Calculated properties

| formula | space group | method | formation energy [eV/atom] |
|---|---|---|---|
| Ir2AgP2Cl | P4mm | r2SCAN | -0.5 |
| Li2C6(CO3) | P-3c1 | r2SCAN+rVV10 | -0.9 |
| Ba2Sr2ZrW3O6N6 | R-3m | r2SCAN+rVV10 | -2.1 |
| La4Sn2NF | Pmn21 | r2SCAN | -1.6 |